crystal & space group & case & functional & carbon-13 contact hyperfine coupling [MHz] & dipolar part of the ¹³C hyperfine interaction, (A∥ − A$_{iso}$)/2 [MHz] & N↑ − N↓ in the atom's Voronoi cell [electrons] \\
\hline
4H-silicon carbide & P6$_{3}$mc & pair made of a Sc-on-Si substitution and a vacancy on the C sublattice, 4H polytype, charge 0, spin 1/2, on the hexagonal site of C and the quasi-cubic site of Si, about Cs symmetry, nucleus: C with 4 Si at 1.88 to 1.92 Å and 1 Sc at 2.91 Å, 1.88 Å from the atom with the most spin & PBEsol on HSE06 geometries & 28.4 & 5.92 & 0.064 \\